* In3GaYN5 [R3m, rhombohedral]: PET-OMat-S (machine-learned potential) formation energy per atom -0.3 eV/atom
* BaSrTi2O6 [Amm2]: GGA-PBE formation energy per atom -3.1 eV/atom
* Ba2AlTaO6 [P4/mmm, tetragonal]: revTPSS (remark: doubtful: it includes the strain energy of another functional's geometry) formation energy per atom -3.0 eV/atom
* TiVGe2 [Cmmm, orthorhombic]: PW91 (remark: doubtful: it includes the strain energy of another functional's geometry) formation energy per atom -0.2 eV/atom
* YSc3P4 [R-3m, rhombohedral]: PET-OMAD-S (machine-learned potential) formation energy per atom -1.6 eV/atom
* W2ZrN3 [Immm]: GGA-PBEsol formation energy per atom -0.6 eV/atom
* TaMo3C4 [Cmmm, orthorhombic]: GGA-PBE formation energy per atom -0.1 eV/atom
* Tl2BrCl [P4/mmm, tetragonal]: GGA-PBEsol formation energy per atom -0.9 eV/atom
* TaAs [P63mc, hexagonal]: GGA-PBEsol formation energy per atom 0.2 eV/atom
* LiCdAuSn [F-43m, cubic]: r2SCAN+D3(BJ) formation energy per atom -0.3 eV/atom
* MgVO3 [Cmcm, orthorhombic]: GGA-PBEsol formation energy per atom -2.6 eV/atom
* anhydrite (CaSO4): GGA-PBEsol formation energy per atom -2.3 eV/atom; vs experimental value: formation enthalpy = -2.4748 eV/atom (298 K)
* WMoS4 [P-3m1, trigonal]: DFT-LDA (remark: doubtful: it includes the strain energy of another functional's geometry) formation energy per atom -1.1 eV/atom
* Ag2PbGeSe4 [Ama2, orthorhombic]: GGA-PBEsol formation energy per atom -0.2 eV/atom
* Ti2W3CN4 [P3m1, trigonal]: PET-MAD-S 1.6 (machine-learned potential) formation energy per atom -0.9 eV/atom
* Cd3SO6 [P21/m, monoclinic]: DFT-LDA formation energy per atom -1.3 eV/atom
* VNbS4 [P-6m2, hexagonal]: PET-OMat-S (machine-learned potential) (remark: doubtful: it includes the strain energy of another functional's geometry) formation energy per atom -0.9 eV/atom
* In4P3Cl3 [P-1]: optB88-vdW (remark: doubtful: it includes the strain energy of another functional's geometry) formation energy per atom -0.5 eV/atom
* SrCuHfO4 [I4mm]: MACE-MPA-0 (machine-learned potential) formation energy per atom -2.5 eV/atom
* GeBi2S4 [I-4m2]: PET-OMat-S (machine-learned potential) formation energy per atom -0.2 eV/atom
* Rh2ZnGe3 [Fmm2, orthorhombic]: LAK (remark: doubtful: it includes the strain energy of another functional's geometry) formation energy per atom -0.2 eV/atom
* NaBaZrBiO6 [P4/nmm]: r²SCAN formation energy per atom -2.4 eV/atom
* HfNbW2Si4 [Pmm2]: GGA-PBEsol formation energy per atom -0.3 eV/atom
* Al3GaPAs3 [Pmm2]: r²SCAN (remark: doubtful: it includes the strain energy of another functional's geometry) formation energy per atom -0.6 eV/atom